Q: What does r²SCAN+rVV10 give for the perovskite phase of SrHfO3 (stress-free Pnma structure) (remark: not checked against measurements)?
A: The fraction of O character at the top of the valence band is 0.93, the Hf contribution to the conduction band minimum is 0.83, the Sr contribution to the conduction band minimum is 0.11 and the O contribution to the conduction band minimum is 0.06.

Task: estimate the DFT (r2SCAN) result for the V_O defect in cubic yttria (total spin moment of 1 μB in the +1 charge state and 0 μB in the 0 charge state) (remark: the host also self-traps holes; such energies were too low in their lab check).
Answer: vertical emission energy for radiative hole capture at charge state 0 2.74 eV and vertical photoionisation energy for hole release from charge state +1 4.17 eV

Q: What does r²SCAN-D4/SMD//B3LYP-D4 give for the splitting of the silicon–bromine bond of Si(SiH3)3–Br (a cluster mimicking silicon etched with a halogen) by solvent water with assistance from H3PO4 (3 additional explicit water molecules, 1 M etchant, direct pathway without an adduct, not the lowest path found) (remark: this method missed its lab check)?
A: The ΔG‡(25 °C, largest rise from reactants or any earlier minimum) is 53.7 kJ/mol.

Q: What does DLPNO-CCSD(T)/CBS//B3LYP-D4 plus ωB97M-V/SMD solvation give for the aqueous reaction H3PO4 + Ti(OH)3(OTiF(OH)2) → TiF(OH)2(OP(O)(OH)2) + Ti(OH)4 (non-ionized species at 1 mol·L⁻¹ in pure water, solvent not modeled explicitly) (remark: checked against only a few measurements)?
A: The reaction free energy at 25 °C is 6.4 kJ/mol.

Q: What does DFT (r2SCAN) give for a Ga atom (bonded to 4 O; 3.82 Å from the defect) at an O vacancy holding one H (charge -1; as H on metal; the missing O was bonded to 2 In and 1 Ga; nearest metals Ga at 1.8 Å, In at 2.2 Å, In at 2.2 Å, Ga at 3.4 Å and In at 3.5 Å) in a-In–Ga–Zn–O with cation ratio In:Ga:Zn = 2:3:1 (remark: such values missed their lab check; a learned potential made the glass; it may ionize in a larger cell; metals trap two of the electrons, and in HSE06 such forms are almost never as stable as charge +1; includes a lasting rearrangement of the glass; the sign means little, as η is near 1)?
A: The ⁷¹Ga C_Q is -14.7 MHz and the η (EFG) is 0.93.

Task: estimate the transition-state theory on r²SCAN+rVV10 result for the reaction BuCCH → C6H9* + H* (by C-H scission, opening one of the surface's Si-O bonds; BuCCH = 1-hexyne) on methylated amorphous SiO2 (a model of SiOCH), with 2.8 Si-CH3 and 1.4 OH per nm² (1.45 nm² cell, gas at 10 Pa) (remark: this method missed its lab check on sticking probabilities; one patch of a glass that a learned potential made; the slab may have a lower form; with estimated vibrations).
Answer: log₁₀ of the Arrhenius prefactor for the surface reaction starting from the adsorbed state, in s⁻¹, at 250 °C 12.0 and decadic logarithm of the rate coefficient in s⁻¹ for reaction out of the adsorbed state at 250 °C -10.2

Q: What does rev-vdW-DF2 give for the reaction SiFI2* → SiI2* + F* on Si-terminated Mo3Si(110) (remark: this method missed its lab check)?
A: The reaction barrier measured from the adsorbed reactant is 1.10 eV.

Task: estimate the r²SCAN+rVV10 result for perovskite SrTiO3 ((110) film at +0.5% biaxial strain, space group P1, pseudocubic axes a ≤ b) (remark: not checked against measurements; functionals disagree on how polar it is; its symmetry isn't settled; omits the quantum motion that keeps real SrTiO3 non-polar).
Answer: mean Ti polar displacement along the a axis 0.028 Å, mean polar displacement Δ_Ti along b 0.032 Å and mean polar displacement Δ_Ti along c 0.068 Å

Task: estimate the HSE06 on r²SCAN geometries result for an O atom (bonded to 2 In and 1 Ga; 2.67 Å from the defect) at interstitial H (charge -1; as H on metal; nearest metals In at 1.8 Å, In at 1.9 Å, Ga at 3.1 Å, Ga at 3.3 Å and In at 3.3 Å) in a-In–Ga–Zn–O with cation ratio In:Ga:Zn = 10:1:1 (remark: such values missed their lab check; a learned potential made the glass; usually not the lowest form at this charge; includes a lasting rearrangement of the glass).
Answer: oxygen-17 quadrupolar coupling C_Q 4.76 MHz

Task: estimate the HSE06 on r²SCAN+rVV10 geometries result for Sr-doped polar orthorhombic ZrO2 (Pca2₁) with Sr on 3.12% of cation sites and charge-compensating vacancies on 1.56% of O sites ((001) thin film under +3% biaxial strain, one quasirandom Zr31SrO63 supercell) (remark: not checked against measurements).
Answer: theoretical band gap (counting any defect levels) 4.94 eV

Q: What does r²SCAN+rVV10 give for Sr-doped polar orthorhombic ZrO2 (Pca2₁) with Sr on 6.25% of cation sites and charge-compensating vacancies on 3.12% of O sites ((001) thin film under +2% biaxial strain, one quasirandom Zr30Sr2O62 supercell)?
A: The mean BEC of Sr is 2.62 e, the mean BEC of Zr is 5.31 e and the mean BEC of O is -2.66 e.

Q: What does ωB97M-V/SMD//B3LYP-D4 give for the aqueous cleavage of the Al-N bond of [Al(OH)3-NH2]⁻ (a cluster model of AlN in an alkali) by HF (3 further explicit waters, etchant at 1 mol/L, a path on which the metal first binds the new group) (remark: this method missed its lab check; the metal has fewer neighbors than in many solids, so may react far more easily than its film; the metal may hold too few waters; ωB97M-V's barriers on metals are below measured ones)?
A: The gas-phase electronic contribution to the activation free energy at 25 °C is 46.9 kJ/mol, the continuum solvation correction ΔΔG_solv to the free-energy barrier at 25 °C is -24.3 kJ/mol, the ΔZPVE term in ΔG‡ (25 °C) is -7.8 kJ/mol, the thermal enthalpy correction to ΔG‡ (excluding ZPE) at 25 °C is 2.0 kJ/mol and the entropy correction (-TΔS) to the Gibbs activation energy at 25 °C is -5.2 kJ/mol.